Within HSE06-D3(BJ)//r²SCAN+rVV10, the reaction B2H6(g) → BH3* + BH3(g) (dissociative adsorption) at two neighbouring atoms of a step's edge (bare Si and bare Si) on otherwise H-terminated Si(001)-(2×1) with nonrebonded SB steps (4.73 nm² cell) (remark: not checked against measurements) is found to have an adsorption energy before reaction, E(adsorbed) − E(separated) of -0.29 eV and an energy change on going from the separated reactants to the separated products of 1.04 eV. Within RPBE//r²SCAN+rVV10, the etch step (*O)3Si(OCH3) + HF(g) → (*O)2SiF(OCH3) + *OH (HF breaking the Si-O back bond) on (101)-oriented α-cristobalite SiO2 with 4.9 single surface silanol groups per square nanometer (1.63 nm² cell) (remark: not checked against measurements) is found to have an E_ads = E(surface + reactant) − E(surface) − E(reactant) of -0.44 eV, a product energy minus the sum of the isolated reactant energies of 0.90 eV and an energy of reaction from isolated reactants to product at the most favorable site sampled of -0.10 eV.